Formula; Space group; Case; Method; Remark; Result
clean molybdenum (110) surface; -; "reaction MoCl5 → MoCl4* + Cl* at a full inhibitor layer of acetic acid (bound by AcOH → C2H3O* + O* + ½ H2; 3.9 per nm²), 1.54 nm² supercell"; r²SCAN+rVV10; "not checked against measurements; from a constrained structure, not a true saddle"; apparent barrier (transition state vs. separated reactants) -2.64 eV
F on O's site in amorphous In-Ga oxide (In:Ga = 1:2); -; at an O site originally bonded to Ga at 1.89 Å, Ga at 2.10 Å, In at 2.21 Å, In at 2.24 Å, Fermi level at the conduction band minimum, against ½F2 and ½O2; DD-PBE0; "a learned potential made the glass; not checked against measurements; one site in one model"; defect formation energy E^f[X^q] for q = +1 -0.58 eV
C11b WSi₂(110)/O/C11b WSi₂(110) junction with 15.5 O atoms/nm²; -; bottom-up layer sequence, 0° between close-packed rows; PBEsol + SOC + Landauer transport; "the same calculation in r2SCAN missed its lab check on sharp joins of pure metals; an idealized interface; sensitive to the cell, as the crystal has few channels; may not be converged; a lower structure may exist"; "ASR (area-specific resistance) 60.6 fΩ m²; electron reflection coefficient R (mean) 89.0 %; conductance per area from the Landauer formula 0.01468 ×10¹⁵ S/m²"
surface reaction MoO₂Br₂* + SiCl₃* ⟶ MoO₂Br* + SiBrCl₃* on the Si-terminated Mo₃Si(110) slab; -; -; rev-vdW-DF2; -; "r(Mo···Br) of the scissile bond in the transition structure 3.33 Å; r(Br···Si) of the newly forming bond in the transition structure 3.02 Å; magnitude of the imaginary vibrational wavenumber at the saddle point, slab kept rigid 22 cm-1; net Bader charge on the adsorbate in the activated complex -2.79 e; ZPE(TS) − ZPE(reactant state) -0.01 eV"
hexagonal gallium nitride; -; substitutional Fe on the Ga site paired with a H interstitial defect, charge +1, spin 5/2, about C3v symmetry, nucleus: Ga with 4 N at 1.90 to 2.01 Å and 1 Fe at 2.65 Å, 2.65 Å from the atom with the most spin, mean of 3 alike; hybrid DFT (HSE06); the sign means little, as η is near 1; "nuclear quadrupole coupling constant (NQCC) of gallium-69 -24.8 MHz; quadrupole asymmetry parameter 0.99"
subsurface F_i in Ir(111); -; 1.7 F atoms/nm², lowest-energy site 2.15–4.3 Å below the surface; r²SCAN+rVV10 on rescaled rev-vdW-DF2 geometries; the same calculation in rev-vdW-DF2 missed its lab check on pure metals; "energy change on inserting one F atom into the solid from gaseous HF with evolution of ½ H₂ gas (negative if energy is released) 6.62 eV; relative energy vs. surface F 6.46 eV"
OH-terminated amorphous SiO₂ (4.1 OH nm⁻²); -; "reaction Mo(CO)6 → Mo(CO)5* + CO at a full inhibitor layer of 1,3-dimethylimidazol-2-ylidene (bound by IMe + H* → C5H9N2*; 0.7 per nm²), 1.45 nm² supercell"; r²SCAN+rVV10; "not checked against measurements; an unconfirmed saddle; one patch of a glass that a learned potential made; the slab has a lower form"; "apparent barrier (transition state vs. separated reactants) 0.47 eV; surface reaction barrier starting from the adsorbed state 1.13 eV; inhibitor-induced shift in transition-state energy (inhibited minus uninhibited surface, each at its best site) 0.10 eV"
o-HfO₂ (Pca2₁, polar); -; (001) growth plane, -1% biaxial strain; r²SCAN+rVV10; not checked against measurements; computed band gap 4.99 eV
OH-terminated amorphous Al₂O₃ (7.2 OH nm⁻²); -; "reaction O-[C3H9Si]* + GaMe3 → O-GaMe2* + [C3H9Si]Me (GaMe3 = trimethylgallium) at a full inhibitor layer of (dimethylamino)trimethylsilane (bound by SiMe3(NMe2) + H* → SiC3H9* + C2H7N; 2.7 per nm²), less one molecule per cell,, 1.11 nm² supercell"; HSE06-D3(BJ)//r²SCAN+rVV10; "not checked against measurements; one patch of a glass that a learned potential made; the slab has a lower form"; "reaction energy before product desorption, relative to the separated reactants 0.00 eV; reaction energy from the separated reactants to the separated products 0.61 eV"
diamond cubic silicon; -; Al on a lattice site paired with Zn on a lattice site, charge 0, spin 1/2, about Cs symmetry, nucleus: Al with 3 Si at 2.40 to 2.41 Å and 1 Zn at 2.88 Å, part of the defect, 4.02 Å from the atom with the most spin; hybrid DFT (HSE06); "the cell is far too small for this state; the isotropic part lacks core polarization"; "aluminum-27 A-tensor principal value closest to zero -2.13 MHz; aluminum-27 A-tensor principal value ranked second by magnitude -8.02 MHz; largest-magnitude principal value of the ²⁷Al hyperfine tensor -10.7 MHz"
gas-phase dissociative electron attachment e⁻ + GaCl2(NMe2) → GaCl2⁻ + NMe2; -; -; B2GP-PLYP-D3(BJ)//ωB97X-D3(BJ); not checked against measurements; thermodynamic energy threshold E_thr at 0 K 0.21 eV
Si(110)/SiO₂ interface; -; Si dangling bond (backed by three Si, a centre of the Pb family) near the interface, 0.9 Å into the Si from interface 1, total charge 0, reaction: Si• + HF → Si-F + H; r²SCAN+rVV10 + transition-state theory with a kT/h prefactor; "one path at one site in one model; the released atom ends up bonded, not free; not checked against measurements"; "lg(k_f/s⁻¹), ZPE-corrected, at 125 °C 2.9; lg(k_f/s⁻¹), ZPE-corrected, at 400 °C 7.2; log10(k_rev/s⁻¹) with zero-point energy correction at 125 °C -1.1; log10(k_rev/s⁻¹) with zero-point energy correction at 400 °C 4.8"
an interstitial O2 molecule in amorphous In-Ga-Zn oxide (In:Ga:Zn = 3:1:1); -; at a site beside a void where it rests at charge 0 as a triplet O2 molecule, with O bonded to no metal, and O bonded to In at 2.61 Å; DD-PBE0; "a learned potential made the glass; not checked against measurements, and a related check on crystals missed; one site in one model"; "(2−/0) CTL below the CBM 0.46 eV; (−/0) CTL below the CBM 0.73 eV; (2−/−) CTL below the CBM 0.20 eV"
trigonal tellurium; -; Br on a lattice site; r²SCAN+rVV10; -; "no. of unpaired electrons for defect charge +1 0.0; no. of unpaired electrons for defect charge 0 1; no. of unpaired electrons for defect charge -1 0.0; on-site magnetic moment of Br in the 0 charge state, integrated over the PAW sphere 0.05 μ_B"
Ru/Cu(111) (single adatom, B step, triangular microfacet); -; -; transition-state theory on r²SCAN+rVV10; "this method missed its lab check on barriers; the adatom is metastable, as it's lower once it enters or rearranges the surface; only a scale, as the barrier is under 3 kT"; "k_terrace per path for hopping (T = 25 °C) 8.9e+11 s⁻¹; k_terrace per path for hopping (T = 100 °C) 9.7e+11 s⁻¹; k_terrace per path for hopping (T = 250 °C) 1.1e+12 s⁻¹; k_terrace per path for hopping (T = 400 °C) 1.1e+12 s⁻¹"
hydrogen on oxygen's site in a stack of monoclinic HfO₂(001) sandwiched between Ti₃AlC(001) electrodes; -; 1.6 Å from the outermost atomic plane of the electrode at interface 1, coordinated by 2 Hf and 1 Ti, 7.5×10¹³ cm⁻²; hybrid DFT (HSE06); "one site in one model; run without spin; not checked against measurements"; E_f(E_F,electrode) relative to molecular H₂ and molecular O₂ 4.52 eV
clean ruthenium (0001) surface; -; "reaction RuCp2 → C10H9Ru* + H* (by C-H scission; RuCp2 = bis(cyclopentadienyl)ruthenium) at a full inhibitor layer of (dimethylamino)trimethylsilane (bound by SiMe3(NMe2) → SiC5H14N* + ½ H2; 1.9 per nm²), less one molecule per cell,, 1.57 nm² supercell"; rev-vdW-DF2//r²SCAN+rVV10; "not checked against measurements; other bonds change too; the inhibitors move aside, over an unknown barrier"; "apparent barrier (transition state vs. separated reactants) -1.57 eV; inhibitor-induced shift in transition-state energy (inhibited minus uninhibited surface, each at its best site) 0.14 eV; reaction energy before product desorption, relative to the separated reactants -2.01 eV"
amorphous ternary oxide containing indium and gallium in a mole ratio of 1 to 1; -; "O atom (bonded to 1 In and 2 Ga; 2.62 Å from the defect) at an O vacancy (charge 0; the missing O was bonded to 3 Ga; nearest metals Ga at 1.5 Å, Ga at 1.7 Å, Ga at 2.5 Å, In at 3.0 Å and Ga at 3.3 Å)"; LAK on r²SCAN geometries; "such values missed their lab check; a learned potential made the glass"; ¹⁷O QCC (C_Q) 4.15 MHz
Al adatom on Al/Ti-terminated L10 TiAl(101); -; unreconstructed surface; RPBE; "not checked against measurements; uses lower magnetic states in which it wasn't relaxed"; E_f,eff (300 °C, stoichiometric bulk reference) 1.14 eV
beta-gallium oxide; C2/m; substitutional Al on the Ga site, tetrahedral Ga site, neutral charge state, directionally averaged; PBEsol (partly with r²SCAN force constants) + T-matrix and Boltzmann transport; the same calculation in r2SCAN missed its lab check; "lattice thermal conductivity at 300 K for a defect concentration of 1 × 10¹⁷ cm⁻³ 17.0 W m⁻¹ K⁻¹; κ_ph (T = 300 K, n_def = 1 × 10¹⁸ cm⁻³) 17.0 W m⁻¹ K⁻¹; k_L (300 K, defect conc. 1e19 cm⁻³) 16.9 W m⁻¹ K⁻¹; phononic thermal conductivity at 300 K with 1 × 10²⁰ defects per cubic centimeter 16.3 W m⁻¹ K⁻¹; phonon thermal conductivity at 300 K and a defect density of 1 × 10²¹ cm⁻³ 13.1 W m⁻¹ K⁻¹"
TiSi₂(001) (Strukturbericht C54, clean surface); -; "surface Si atom (bonded to 2 Si and 4 Ti, and to C of the adsorbate; level with the adsorbate-free surface's top heavy atom) beside intact adsorbed CF3COOH, coverage 0.64 × 10¹⁴ cm⁻²"; r²SCAN on r²SCAN+rVV10 geometries; "the thin slab distorts; the surface is metastable, as it has a lower form"; "atoms-in-molecules (AIM) charge on Si in the ground state 0.07 e; Bader charge on Si in the core-hole state, including the charge of the hole -0.60 e"
zincite (zinc oxide); -; substitutional Li on the Zn site paired with a vacant O site, charge state -1; DFT (r2SCAN); the vacancy's electrons may be shared out unevenly; "average net Bader charge of 2 zinc atoms at a distance of 4.0 Å from the defect centre 1.26 e; Bader charge on a single O atom at 4.2 Å from the defect centre -1.28 e"
reaction WCp2* + O* → W(Cp)* + cyclo[CH(O)CHCHCHCH]* on W(110); -; -; harmonic transition-state theory on RPBE//rev-vdW-DF2; "the saddle is only one stage's, and another may be higher; DFT didn't follow the whole path"; "log10 of the forward rate constant in s⁻¹ at 200 °C, per site at unit coverages -12.3; log10 of the forward rate constant in s⁻¹ at 300 °C, per site at unit coverages -7.9; log10 of the forward rate constant in s⁻¹ at 400 °C, per site at unit coverages -4.9; common logarithm of the rate constant of the back reaction in s⁻¹ per site, at 300 °C and unit coverages 3.6"
the gas-phase reaction SiCl(CH3)3 + Si(OH)(NH2)3 → Si(CH3)3(OSi(NH2)3) + HCl; -; "second reactant: a molecular model of a silanol on nitride; surface modeled: silicon nitride"; ωB97X-D3(BJ); -; "ΔS_rxn at 298 K and 1 bar -28.0 J/(mol K); zero-point energy difference (products minus reactants) -9.3 kJ mol⁻¹"
tetragonal BaTiO3; P4mm; Cr on Ti's site; DFT (r2SCAN); the perfect host is probably unstable at 0 K; "no. of unpaired electrons for defect charge +2 0.0; no. of unpaired electrons for defect charge +1 1; no. of unpaired electrons for defect charge 0 2; no. of unpaired electrons for defect charge -1 3; on-site magnetic moment of Cr in the +1 charge state, integrated over the PAW sphere 0.98 μ_B; on-site magnetic moment of Cr in the 0 charge state, integrated over the PAW sphere 1.82 μ_B"
bare a-InGaZnO₄; -; "surface Zn atom (bonded to 3 O, and to O of the adsorbate; 1.6 Å below the adsorbate-free surface's top heavy atom) beside reacted acetic acid (split into C2H3O2 (on In and Zn) and H (on O)), coverage 0.86 × 10¹⁴ cm⁻²"; PBEsol ΔSCF on r²SCAN+rVV10 geometries; "its lab check passed, but had no case like this; one small patch, and a learned potential made the glass; its calibration, in a metal, may not carry over; other products may be lower"; Zn 2p3/2 binding energy (referenced to the vacuum level of the adsorbate-free surface, calibrated to one measured line) 1027.52 eV
Sr-substituted m-phase HfO₂ (P21/c) with a Sr cation fraction of 3.12% and a compensating O-vacancy fraction of 1.56%; -; lattice-matched to the polar phase's (001) plane under -2% biaxial strain, own minimum-energy orientation, cation disorder from a single Hf₃₁SrO₆₃ SQS; DFT (PBEsol); not checked against measurements; "smallest pseudocubic lattice constant 4.922 Å; intermediate pseudocubic lattice parameter 5.135 Å; pseudocubic long-axis length 5.357 Å"
the gas-phase ion-pair formation e⁻ + GeCl4(NH3) → GeCl3(NH3)⁺ + Cl⁻ + e⁻; -; -; B2GP-PLYP-D3(BJ)//ωB97X-D3(BJ); not checked against measurements; thermodynamic energy threshold E_thr at 0 K 6.26 eV
tetragonal (P42/nmc) Hf0.5Zr0.5O2 with Ca on 6.25% of the cation sites and compensating vacancies on 3.12% of the O sites; -; clamped to the polar phase's (001) plane at +2% biaxial strain, in its own lowest orientation, one quasi-random Hf15Zr15Ca2O62 cell; DFT (r2SCAN); "the same calculation in r2SCAN+rVV10 missed its lab check; the tetragonal cell is distorted, and is tetragonal only on average"; "average clamped static dielectric constant 36.3; out-of-plane static permittivity at fixed strain, fourfold axis in plane 43.2; smallest principal component of the clamped static dielectric tensor 24.7; second-largest principal static permittivity at constant strain 33.3; highest principal static k value at fixed strain 50.8"
4H-SiC; P63mc; Cl on C's site next to interstitial O, in its lowest form at each charge; hybrid DFT (HSE06); not checked against measurements; "ΔE_f (q = 0) at a hydrostatic volume change ΔV/V_0 = -1.5% 412 meV; ΔE_f (q = 0) at a hydrostatic volume change ΔV/V_0 = +1.5% -410 meV; ΔE_form (+2% biaxial strain, (001) plane, q = 0) -991 meV; formation energy at +1% strain under [100] uniaxial stress relative to the unstrained crystal, charge state 0, energetically most favourable orientation -230 meV"
Ti adatom on free-standing single-layer 1H-MoS₂ under 6% biaxial tensile strain, with one S vacancy in the top face and one in the bottom face as close as possible; -; -; HSE06+rVV10 on r²SCAN+rVV10 geometries; "the same calculation in r2SCAN+rVV10 missed its lab check; the saddle is unconfirmed"; "relative energy of the permeation transition state (reference: isolated atom) -5.17 eV; transition-state energy of through-layer migration, adatom on the pristine layer as reference -1.43 eV"
titanium monosilicide; Pnma; (100) surface, outer planes as cut: Ti/Ti/Si/Si at depths of 0.0/1.0/1.8/2.4 Å, axes: 6.5 × 3.6 × 5.0 Å; r²SCAN+rVV10//rev-vdW-DF2; not checked against measurements; γ_surf (at mid-range chemical potentials) 3.68 J/m2